DFT results

r²SCAN predicts that CuAs2(001) surface (space group P2_1/c, No. 14) (CuAs-terminated, with As beneath) has a displacement of surface arsenic atoms away from the middle of the slab of 0.12 Å and a displacement of surface copper atoms away from the middle of the slab of -0.84 Å. r2SCAN+rVV10 with HSE06 band edges predicts that N on Se's site in GaSe (space group C2/m) (site 4i at 0.34 0 0.32) has a 300 K emission peak width (FWHM) for capture of a CBM electron by the 0 charge state of 0.30 eV. r2SCAN with HSE06 band edges gives an indium-for-tin substitution in Al2Sn(BO3)2F2 (space group I4_1/amd, No. 141) a number of unpaired electrons in the +1 charge state of 0.00, a number of unpaired electrons in the 0 charge state of 1 and a number of unpaired electrons in the -1 charge state of 0.00. r2SCAN with HSE06 band edges gives a silicon-for-aluminum substitution in BaAl4O7 (space group Pnma, No. 62) (Wyckoff position 8d at (0.09, 0.63, 0.29), chemical potential limit that minimizes the defect formation energy) (remark: further charges may be stable) a formation energy E_f of the defect with charge +1 for a Fermi level at the top of the valence band of -4.32 eV and a formation energy E_f of the defect with charge -1 for a Fermi level at the top of the valence band of 7.56 eV. r²SCAN gives the (110) surface of SrZn2F6 (space group C2/m) (ending in F over F and Zn) a direction-averaged surface stress (tensile positive) of 0.7 N/m. r2SCAN+U predicts that huntite-type TbFe3(BO3)4(11-23) surface (terminated by a half layer of O, with a half layer of Fe, B, 2 O, 2 O (out of 3 O), a half layer of B, Fe, 2 O, 2 O, B (out of BO) and 2 Fe beneath, from the bulk band edges) (remark: 4f levels left out) has an E_vac − E_VBM of 7.23 eV. r²SCAN gives the (110) surface of CdP2 (space group Pna21) (ending in Cd over CdP2, from the bulk band edges) an E_vac − E_VBM of 4.92 eV. r²SCAN gives a neutral sulfur vacancy in Zn2SeS (space group P3m1, No. 156) (at the S-rich extreme) a formation energy without structural relaxation of 4.61 eV and a change in total magnetic moment of 0.0 Bohr magnetons. r2SCAN with HSE06 band edges gives a fluorine-for-selenium substitution in Zr2N2Se (space group P6_3/mmc, No. 194) (at the defect's most favorable μ limit) a formation energy E_f of the defect with charge +1 for a Fermi level at the top of the valence band of -0.33 eV and a formation energy E_f of the defect with charge 0 for a Fermi level at the top of the valence band of 0.81 eV. HSE06 predicts that a native tellurium interstitial in HgZnTe2 (space group P-4m2, No. 115) has a trap level Et − Ev (+/0) of 0.36 eV and a trap depth Ec − Et (+/0) of 0.61 eV. r²SCAN gives WFeP8(11-20) surface (space group P-31c, No. 163) (P-terminated, with P and P beneath) a work function Φ of 5.15 eV. HSE06 predicts that F on Se's site in RbBSe3 (space group P21/c) (site 4e at 0.04 0.69 0.86) (remark: further charges may be stable) has a trap level Et − Ev (+/-) of 0.99 eV and a trap depth Ec − Et (+/-) of 1.51 eV. r2SCAN with HSE06 band edges gives a native copper interstitial in AgCuS (space group Pnma, No. 62) (at the defect's most favorable μ limit) a defect formation energy E^f for a mid-gap Fermi level of 0.78 eV. r2SCAN+rVV10 with HSE06 band edges predicts that interstitial H in MgHg2CdTe4 (space group I-42m) (in the growth that favours it most) (remark: further charges may be stable) has a formation energy E_f of the defect with charge +1 for a Fermi level at the top of the valence band of 0.95 eV and a formation energy E_f of the defect with charge -1 for a Fermi level at the top of the valence band of 3.02 eV. r²SCAN predicts that D1a WNi4(121) surface (WNi4-terminated, with WNi4 beneath) has a displacement of surface nickel atoms away from the middle of the slab of -0.02 Å and a displacement of surface tungsten atoms away from the middle of the slab of -0.12 Å. r²SCAN gives Ba3In2O5F2(105) surface (space group I4/mmm, No. 139) (terminated by a half layer of BaIn2O2, with Ba beneath, from the bulk band edges) an E_vac − E_VBM of 3.40 eV. r²SCAN gives a substitutionally disordered alloy of Co21Ga1.5Ti0.5B6 (space group Fm-3m, No. 225) an alloy mixing energy E_mix of -0.3 meV atom⁻¹, a regular solution parameter Ω of -0.024 eV per shared site, a net spin moment ms of 0.90 μB/atom, a mass density of 8.45 g/cm³ and a unit-cell volume increase over the Vegard value of 0.0 %. HSE06 predicts that an interstitial hydrogen atom in CuPt-ordered Ga2AsP has a trap level Et − Ev (+/-) of 1.02 eV and a trap depth Ec − Et (+/-) of 0.83 eV. r2SCAN+rVV10 predicts that ZnWO4 (space group C2/c, No. 15) has an exfoliation energy (E_exf) of 26.6 meV Å⁻², a per-atom exfoliation energy of 51 meV atom⁻¹ and an interlayer binding energy for an energetically more favourable stacking of 33.2 meV Å⁻². r²SCAN predicts that ZrVGe(103) surface (space group I4/mmm, No. 139) (terminated by a half layer of V, with Ge beneath) has a surface energy γ of 2.36 J/m². HSE06 gives CuMn(PO4)2(010) surface (space group P2_1/m, No. 11) (O-terminated, with O, CuMnP2O4 and 2 O beneath, from the bulk band edges) a conduction band minimum below the vacuum level of 7.06 eV. r2SCAN+rVV10 gives Sc2GeI2 (space group R-3m, No. 166) an exfoliation energy (E_exf) of 15.2 meV Å⁻², a per-atom exfoliation energy of 42 meV atom⁻¹ and a depth of the monolayer valence band maximum below the vacuum level of 4.61 eV. r2SCAN+rVV10 with HSE06 band edges gives a lithium-for-calcium substitution in CaAcAgTe3 (space group P2_1/m, No. 11) (at the defect's most favorable μ limit) a defect formation energy E^f for a mid-gap Fermi level of 0.29 eV. r²SCAN predicts that FeIr4(101) surface (space group I4/m, No. 87) (Ir-terminated, with Ir, Ir and Ir beneath) has a work function Φ of 5.23 eV.